Crystal  Symmetry  Case  Functional  Result
Co5NiSi3  Amm2  on the lattice of Pt5NiSi3  GGA-PBEsol  nearest-neighbor distance averaged over all atoms 2.437 Å; first-shell ⟨d⟩ at the Co site 2.659 Å
Ti$_4$Hf$_4$CN$_7$  Amm2, #38  using the Ti$_4$V$_4$CN$_7$ cell parameters  GGA-PBEsol  nearest-neighbor distance averaged over all atoms 2.042 Å; mean distance d$_{avg}$ of the 6 nearest atoms from the Hf site 2.096 Å
RuPtInSb  Cm  +2.4% biaxial strain in the (001) plane, other dimensions held  r²SCAN  nearest-neighbor distance averaged over all atoms 2.707 Å; minimum first-shell coordination distance d$_{min}$ of In 2.715 Å; longest In bond length in the first coordination shell 2.811 Å
RuNbO$_4$  Cmmm, #65  uniaxial [010] strain of +2.4%, laterally clamped  GGA-PBEsol  nearest-neighbor distance averaged over all atoms 2.005 Å; minimum first-shell coordination distance d$_{min}$ of Ru 1.989 Å; longest Ru bond length in the first coordination shell 2.060 Å
H2CdO2  P-3m1  -2.4% biaxial strain in the (0001) plane, other dimensions held  PBE+D3(BJ)  nearest-neighbor distance averaged over all atoms 1.241 Å; minimum first-shell coordination distance d$_{min}$ of O 0.975 Å; longest O bond length in the first coordination shell 0.975 Å
ordered PtSb$_{0.5}$As$_{0.5}$  P$\bar{6}$m2, #187  +2% (0001) biaxial strain, out-of-plane dimension fixed  GGA-PBEsol  nearest-neighbor distance averaged over all atoms 2.701 Å; minimum first-shell coordination distance d$_{min}$ of As 2.723 Å; longest As bond length in the first coordination shell 2.723 Å
HfTa$_2$ZrSi$_4$  Pmm2, #25  +3% (001) biaxial strain, out-of-plane dimension fixed  r²SCAN  nearest-neighbor distance averaged over all atoms 2.775 Å; minimum first-shell coordination distance d$_{min}$ of Hf 2.880 Å; longest Hf bond length in the first coordination shell 3.132 Å
Ag$_3$In$_4$Sb  Pm, #6  [100]–[010] shear strain: +2.25%  GGA-PBEsol  nearest-neighbor distance averaged over all atoms 2.803 Å; minimum first-shell coordination distance d$_{min}$ of Sb 2.803 Å; longest Sb bond length in the first coordination shell 3.003 Å
LuAlO$_3$  C2/m, #12  using the InAlO$_3$ cell parameters  GGA-PBE  nearest-neighbor distance averaged over all atoms 1.947 Å; mean distance d$_{avg}$ of the 6 nearest atoms from the Lu site 2.233 Å
Ba$_2$ZrTiO$_6$  P4/mmm, #123  [100]–[001] shear strain: +1.2%  GGA-PBEsol  nearest-neighbor distance averaged over all atoms 2.168 Å; minimum first-shell coordination distance d$_{min}$ of O 1.937 Å; longest O bond length in the first coordination shell 2.128 Å
GeGa$_2$Te$_4$  R$\bar{3}$m, #166  +2.4% (0001) biaxial strain, out-of-plane dimension fixed  rev-vdW-DF2  nearest-neighbor distance averaged over all atoms 2.846 Å; minimum first-shell coordination distance d$_{min}$ of Ge 2.945 Å; longest Ge bond length in the first coordination shell 2.945 Å
CdSiN$_2$  P3m1, #156  using the ZnSiN$_2$ cell parameters  GGA-PBE  nearest-neighbor distance averaged over all atoms 1.772 Å; mean distance d$_{avg}$ of the 4 nearest atoms from the Cd site 2.074 Å
MnPbF6  P4/mmm  on the lattice of HgPbF6  PBE+D3(BJ)  nearest-neighbor distance averaged over all atoms 2.045 Å; mean distance d$_{avg}$ of the 6 nearest atoms from the Mn site 2.060 Å
Sc2HgS4  No. 111  at the lattice parameters of HgGa2S4  GGA-PBE  nearest-neighbor distance averaged over all atoms 2.433 Å; mean distance d$_{avg}$ of the 4 nearest atoms from the Sc site 2.417 Å
trigonal Te  P3121  +1.5% biaxial strain in the (10-10) plane, other dimensions held  PBE+D3(BJ)  nearest-neighbor distance averaged over all atoms 2.915 Å; minimum first-shell coordination distance d$_{min}$ of Te 2.915 Å; longest Te bond length in the first coordination shell 2.919 Å
TaSnSe$_4$  -  2D slab, +3% uniaxial strain along the shortest lattice vector, other dimensions fixed  GGA-PBEsol  nearest-neighbor distance averaged over all atoms 2.611 Å; z$_{max}$ − z$_{min}$ of the atomic positions 3.080 Å; minimum first-shell coordination distance d$_{min}$ of Ta 2.562 Å; longest Ta bond length in the first coordination shell 2.615 Å